Simulation summary

Calculations on Rh3FeV2 [Cmmm] with r2SCAN yield a V 3d orbital occupancy per atom of 3.8, a V 3d-band center vs. E_F (occupied states) of -2.29 eV, a Fe 3d orbital occupancy per atom of 6.5, a Fe 3d-band center vs. E_F (occupied states) of -3.22 eV, a Rh 4d orbital occupancy per atom of 8.3 and a Rh 4d-band center vs. E_F (occupied states) of -3.19 eV.
With r2SCAN+U, we obtain for MoNdBa2O6 [C2/m] a Ba 5p orbital occupancy per atom of 5.9, a centre of gravity of the occupied Ba 5p states with respect to the top of the valence band of -12.40 eV, a Nd 5d orbital occupancy per atom of 1.3, a centre of gravity of the occupied Nd 5d states with respect to the top of the valence band of -3.77 eV, a Mo 4d orbital occupancy per atom of 3.4 and a centre of gravity of the occupied Mo 4d states with respect to the top of the valence band of -4.75 eV.
With r2SCAN, we obtain for Zn2LaGe2 [P4/nmm] a Ge 4s orbital occupancy per atom of 1.6, a Ge 4s-band center vs. E_F (occupied states) of -9.08 eV, a Ge 4p orbital occupancy per atom of 3.4 and a Ge 4p-band center vs. E_F (occupied states) of -3.42 eV.
Calculations on Ag5CaF8 [I-4] with r2SCAN yield an Ag 4d orbital occupancy per atom of 9.8, a centre of gravity of the occupied Ag 4d states with respect to the top of the valence band of -1.30 eV, a F 2p orbital occupancy per atom of 5.7 and a centre of gravity of the occupied F 2p states with respect to the top of the valence band of -3.46 eV.
With r2SCAN, we obtain for AgLa2N [Cmcm] a N 2p orbital occupancy per atom of 3.9 and a N 2p-band center vs. E_F (occupied states) of -3.05 eV.
Calculations on Au5CuY6 [Cmmm] with r2SCAN yield an Y 4d orbital occupancy per atom of 2.1, an Y 4d-band center vs. E_F (occupied states) of -2.50 eV, a Cu 3d orbital occupancy per atom of 9.7, a Cu 3d-band center vs. E_F (occupied states) of -2.94 eV, an Au 5d orbital occupancy per atom of 9.6 and an Au 5d-band center vs. E_F (occupied states) of -5.09 eV.
With r2SCAN+rVV10, we obtain for CsAg2Sc3Te6 [C2/m] a Cs 5p orbital occupancy per atom of 6.0, a centre of gravity of the occupied Cs 5p states with respect to the top of the valence band of -9.36 eV, an Ag 4d orbital occupancy per atom of 9.9, a centre of gravity of the occupied Ag 4d states with respect to the top of the valence band of -4.60 eV, a Sc 3d orbital occupancy per atom of 1.7 and a centre of gravity of the occupied Sc 3d states with respect to the top of the valence band of -2.55 eV.
Calculations on CeBa2Li2S5 [C2/m] with r2SCAN yield a Ba 5p orbital occupancy per atom of 6.0, a centre of gravity of the occupied Ba 5p states with respect to the top of the valence band of -11.69 eV, a Ce 5d orbital occupancy per atom of 2.2, a Ce 4f orbital occupancy per atom of 1.0, a centre of gravity of the occupied Ce 4f states with respect to the top of the valence band of -0.69 eV and a S 3p orbital occupancy per atom of 5.1.
Calculations on Ga3CuTi12 [P4/mmm] with r2SCAN yield a Ti 3d orbital occupancy per atom of 3.0, a Ti 3d-band center vs. E_F (occupied states) of -1.27 eV, a Cu 3d orbital occupancy per atom of 9.6, a Cu 3d-band center vs. E_F (occupied states) of -3.22 eV, a Ga 4s orbital occupancy per atom of 1.2 and a Ga 4s-band center vs. E_F (occupied states) of -7.04 eV.
Calculations on CoLa4Sb [P21/m] with r2SCAN yield a Sb 5s orbital occupancy per atom of 1.5, a Sb 5s-band center vs. E_F (occupied states) of -9.34 eV, a Sb 5p orbital occupancy per atom of 3.7 and a Sb 5p-band center vs. E_F (occupied states) of -2.64 eV.
With r2SCAN+rVV10, we obtain for LaFrS2 [R-3m] a La 5d orbital occupancy per atom of 1.7, a La 4f orbital occupancy per atom of 0.2, a centre of gravity of the occupied La 4f states with respect to the top of the valence band of -0.49 eV, a S 3p orbital occupancy per atom of 4.9 and a centre of gravity of the occupied S 3p states with respect to the top of the valence band of -0.90 eV.
With r2SCAN+rVV10, we obtain for Ru2Cs3Cl9 [P63/mmc] a Cs 5p orbital occupancy per atom of 6.0, a centre of gravity of the occupied Cs 5p states with respect to the top of the valence band of -7.13 eV, a Ru 4d orbital occupancy per atom of 6.6, a centre of gravity of the occupied Ru 4d states with respect to the top of the valence band of -2.31 eV, a Cl 3p orbital occupancy per atom of 5.4 and a centre of gravity of the occupied Cl 3p states with respect to the top of the valence band of -2.98 eV.
With r2SCAN, we obtain for Cu6TeSe2 [C2/c] a Cu 3d orbital occupancy per atom of 9.8, a centre of gravity of the occupied Cu 3d states with respect to the top of the valence band of -2.88 eV, a Te 5s orbital occupancy per atom of 1.8, a centre of gravity of the occupied Te 5s states with respect to the top of the valence band of -11.88 eV, a Te 5p orbital occupancy per atom of 4.6 and a centre of gravity of the occupied Te 5p states with respect to the top of the valence band of -3.58 eV.
With r2SCAN+U, we obtain for Fe4NiZnO8 [R3m] an O 2p orbital occupancy per atom of 5.2 and a centre of gravity of the occupied O 2p states with respect to the top of the valence band of -3.32 eV.
Calculations on ordered SrRuGe0.5Si0.5 [P4mm] with r2SCAN yield a Ru 4d orbital occupancy per atom of 7.7, a Ru 4d-band center vs. E_F (occupied states) of -2.27 eV, a Ge 4s orbital occupancy per atom of 1.5, a Ge 4s-band center vs. E_F (occupied states) of -9.00 eV, a Ge 4p orbital occupancy per atom of 3.2 and a Ge 4p-band center vs. E_F (occupied states) of -3.01 eV.
Calculations on PdIn6Sb2 [P-62m] with r2SCAN+rVV10 yield a Sb 5s orbital occupancy per atom of 1.6, a Sb 5s-band center vs. E_F (occupied states) of -9.11 eV, a Sb 5p orbital occupancy per atom of 3.3 and a Sb 5p-band center vs. E_F (occupied states) of -3.18 eV.